DFT results

- La1 Ni6 Pt4 Y1 (space group Immm): r²SCAN isotropic Poisson ratio (VRH) 0.317, longitudinal sound velocity vl (polycrystalline) 4.652 km s⁻¹, transverse wave speed cT in a polycrystalline solid 2.407 km s⁻¹, θD from the mean sound velocity 319.9 K
- Al2 As4 B1 In1(11-20) (space group R3m), film 9.8 angstroms in thickness: r²SCAN mean nearest-neighbour (NN) spacing 2.312 angstrom, slab thickness d between the centres of the outermost atoms 8.807 angstrom, minimum interatomic distance 2.033 angstrom
- As4 In7 P1 Sb2 (space group R3m), neutral In vacancy (VIn) (site 7 of 7), 42-atom simulation cell: HSE12s (remark: doubtful: the moment doesn't fit the electron count, so bands are partly filled on this k-mesh) computed largest energy gap near the Fermi level 0.391 eV, computed ε(lowest unoccupied) − ε(highest occupied) 0.000 eV, net μ_spin per cell 2 μB, largest atomic spin magnetic moment 0.558 μB
- GeS2 (germanium(IV) sulfide) (space group P42/nmc), substitutional Fe impurity at the Ge site (FeGe), 1 out of 8: r²SCAN0 (remark: doubtful: the moment doesn't fit the electron count, so bands are partly filled on this k-mesh) computed largest energy gap near the Fermi level 1.686 eV, computed ε(lowest unoccupied) − ε(highest occupied) 0.000 eV, net μ_spin per cell 4.5 μB, largest atomic spin magnetic moment 3.859 μB [experiment: undoped GeS2 (amorphous): optical gap = 3.07 eV (298 K, Tauc gap)]
- Al1 Co1 La1(100) (space group Pbcm), film 5.6 angstroms in thickness: r²SCAN WF 2.11 eV
- La3AlO (space group Pm-3m): MACE-MPA-0 (machine-learned potential) longitudinal sound velocity vl (polycrystalline) 4.449 km s⁻¹, transverse wave speed cT in a polycrystalline solid 2.492 km s⁻¹, θD from the mean sound velocity 280.9 K
- Ge2 La5 Sn1 (space group Fmmm), neutral La vacancy (VLa) (8-fold site), 32-atom simulation cell: PBEsol (remark: doubtful: this method may have relaxed the cell to another structure than the given one) electronic density of states near the Fermi level (within about 0.4 eV) 1.010 states/eV per atom
- C2 Ge1 Si13 (space group Cm), substitutional Ga impurity at the Si site (GaSi) (site 1 of 10), 1 out of 26: r²SCAN+SOC electronic density of states near the Fermi level (within about 0.4 eV) 0.121 states/eV per atom
- Ga2Al3InN6 (space group P1): evGW@r²SCAN computed band gap Eg 3.96 eV
- MnZn3Te4 (space group P-42m): HSE06 computed largest energy gap near the Fermi level 2.245 eV, computed ε(lowest unoccupied) − ε(highest occupied) 2.245 eV, largest atomic spin magnetic moment 4.608 μB
- Sr2MgAg3Al4 (space group P-4m2), neutral Ag interstitial, 30-atom cell, from the pure elements: PBEsol E_f 0.91 eV
- Bi2 Ca1 F8(100) (space group I4/mmm), film 8.4 angstroms in thickness: r²SCAN VBM depth below vacuum 8.58 eV
- TaWO4 (space group Cm), sheet, 1 layer: optB88-vdW computed band gap Eg 0.00 eV
- N1 Ni8(111) (space group Fm-3m), film 12.3 angstroms in thickness: HISS net magnetic moment μ 0.69 μ_B/atom
- PbSn2ZnSe2S2 (space group P1): sX-LDA computed band gap Eg 0.94 eV
- Al2 As1 Ga2 N3 (space group Cm): r²SCAN electronic density of states near the Fermi level (within about 0.4 eV) 0.040 states/eV per atom